First-principles data

DFT-r2SCAN run on CaGeN (110) surface in C2/m, no. 12 finished: surface energy = 0.53 J/m2